Simulation summary

r2SCAN run on SrCu2GeS4 (I-42m, tetragonal) finished: ⟨V_Bader⟩(Sr) = 18.7 Å³, ⟨V_Bader⟩(Cu) = 15.2 Å³, ⟨V_Bader⟩(Ge) = 12.3 Å³, ⟨V_Bader⟩(S) = 25.4 Å³
r2SCAN run on MnPd2Pt9 (P4/mmm, tetragonal) finished: ⟨V_Bader⟩(Mn) = 9.4 Å³, ⟨V_Bader⟩(Pd) = 13.5 Å³, ⟨V_Bader⟩(Pt) = 16.1 Å³
r2SCAN run on TiTa6Sn (Amm2, orthorhombic) finished: ⟨V_Bader⟩(Ti) = 11.6 Å³, ⟨V_Bader⟩(Ta) = 18.6 Å³, ⟨V_Bader⟩(Sn) = 23.0 Å³
r2SCAN run on WRhIr4 (Cmmm) finished: ⟨V_Bader⟩(W) = 11.9 Å³, ⟨V_Bader⟩(Rh) = 13.2 Å³, ⟨V_Bader⟩(Ir) = 15.2 Å³
r2SCAN run on Y4PdGa12 (Im-3m, cubic) finished: ⟨V_Bader⟩(Y) = 15.6 Å³, ⟨V_Bader⟩(Pd) = 20.9 Å³, ⟨V_Bader⟩(Ga) = 19.4 Å³
r²SCAN+rVV10 run on Cd5TeSe4 (P3m1, trigonal) finished: ⟨V_Bader⟩(Cd) = 22.6 Å³, ⟨V_Bader⟩(Te) = 41.7 Å³, ⟨V_Bader⟩(Se) = 35.3 Å³
r2SCAN run on dufrenoysite Pb2As2S5 finished: ⟨V_Bader⟩(Pb) = 25.0 Å³, ⟨V_Bader⟩(As) = 19.9 Å³, ⟨V_Bader⟩(S) = 26.8 Å³
r²SCAN+U run on ZnCoIrO6 (P-31c, trigonal) finished: ⟨V_Bader⟩(Zn) = 8.8 Å³, ⟨V_Bader⟩(Co) = 6.9 Å³, ⟨V_Bader⟩(Ir) = 10.2 Å³, ⟨V_Bader⟩(O) = 10.9 Å³
r2SCAN run on Ruddlesden-Popper SrGd2Al2O7 finished: ⟨V_Bader⟩(Sr) = 14.7 Å³, ⟨V_Bader⟩(Gd) = 14.0 Å³, ⟨V_Bader⟩(Al) = 3.1 Å³, ⟨V_Bader⟩(O) = 12.4 Å³
r²SCAN+rVV10 run on Na3Sr2YbBiAs2 (Amm2) finished: ⟨V_Bader⟩(Na) = 9.7 Å³, ⟨V_Bader⟩(Sr) = 22.1 Å³, ⟨V_Bader⟩(Yb) = 21.6 Å³, ⟨V_Bader⟩(Bi) = 58.8 Å³, ⟨V_Bader⟩(As) = 46.3 Å³
r2SCAN run on MnPd6Au (P4/mmm, tetragonal) finished: ⟨V_Bader⟩(Mn) = 10.7 Å³, ⟨V_Bader⟩(Pd) = 15.6 Å³, ⟨V_Bader⟩(Au) = 17.3 Å³
r2SCAN run on ZrRhPtAu (Pmmm, orthorhombic) finished: ⟨V_Bader⟩(Zr) = 12.0 Å³, ⟨V_Bader⟩(Rh) = 16.6 Å³, ⟨V_Bader⟩(Pt) = 18.8 Å³, ⟨V_Bader⟩(Au) = 18.1 Å³